First-principles data

Task: estimate the r²SCAN+U result for Ca2MoO4 in #61.
Answer: calculated bandgap of the Li-filled structure 3.33 eV

Task: estimate the r²SCAN result for U2O5 in #55.
Answer: calculated bandgap of the Li-filled structure 0.23 eV

Task: estimate the r²SCAN result for Ti2V4O9 in #165.
Answer: calculated bandgap of the Li-filled structure 0.52 eV

Q: What does r²SCAN+U give for Bi2NiO6 in #136?
A: The calculated bandgap of the Li-filled structure is 0.99 eV.